crystal & symmetry & theory & remark & In$_4$TeSe$_2$S–Ga$_4$TeSe$_2$S mixing energy (Pm endmembers as reference) [meV atom⁻¹] \\
\hline
ordered In$_{0.75}$Ga$_{0.25}$Te$_{0.25}$Se$_{0.5}$S$_{0.25}$ & Pm & HSE06+D3(BJ) & doubtful: it includes the strain energy of another functional's geometry & -1.401 \\